First-principles data

Task: estimate the r²SCAN result for Ag on Al's site in YAG (Y3Al5O12) in Ia-3d (on the 16a site with 6 O neighbours at a mean 1.92 Å) (remark: the spin is unsure).
Answer: local moment on the Ag atom (charge 0, in its PAW sphere) 0.81 μB and local moment on the Ag atom (charge -1, in its PAW sphere) 0.51 μB